Q: What does SevenNet-0 (machine-learned potential) give for PdCoSi2 [P4mm, No. 99] (remark: doubtful: it relaxed to a cell whose proportions differ from the given one's by over 8%; without LO-TO splitting)?
A: The ω_max(Γ) is 365 cm⁻¹.

Task: estimate the MACE-MPA-0 (machine-learned potential) result for Ba2CdHgTe4 [Pmn21, No. 31] (remark: without LO-TO splitting).
Answer: ω_max(Γ) 163 cm⁻¹

Task: estimate the DFT (PBEsol) result for WC-type niobium mononitride ((0001) plane strained biaxially by +2.25%) (remark: without LO-TO splitting).
Answer: ω_max(Γ) 521 cm⁻¹

Q: What does PET-OMAD-S (machine-learned potential) give for Al3Sn [P63/mmc, No. 194] (remark: without LO-TO splitting)?
A: The ω_max(Γ) is 246 cm⁻¹.

Task: estimate the DFT (PBE) result for MgHg2SeTe2 [P3m1, No. 156] (remark: without LO-TO splitting).
Answer: ω_max(Γ) 275 cm⁻¹

Task: estimate the DFT (PBE) result for Zr2N2O [I4/mmm, No. 139] (remark: without LO-TO splitting).
Answer: ω_max(Γ) 729 cm⁻¹

Task: estimate the PET-OMat-S (machine-learned potential) result for CdHgSe2 [P-4m2, No. 115] (remark: without LO-TO splitting).
Answer: ω_max(Γ) 165 cm⁻¹

Q: What does MACE-MPA-0 (machine-learned potential) give for TiCo3O6 [R3, No. 146] (remark: without LO-TO splitting)?
A: The ω_max(Γ) is 590 cm⁻¹.